* 0.50 ML O/Mo(110) in the (2×1) phase (3-fold hollow sites), reaction [C4H9S]* + Ru(tmm)(CO)3 → [C4H9S]Ru(tmm)(CO)2* + CO (Ru(tmm)(CO)3 = tricarbonyl(trimethylenemethane)ruthenium) at a full inhibitor layer of butanethiol (bound by BuSH → C4H9S* + ½ H2; 5.0 per nm²), less one molecule per cell,, supercell area of 1.82 nm²: r2SCAN+rVV10 (remark: not checked against measurements; a higher saddle may lie on the way; an unconfirmed saddle; the reference layer relaxed to a lower form) ΔE_TS (vs. separated reactants) 1.75 eV, activation energy from the adsorbed state 2.23 eV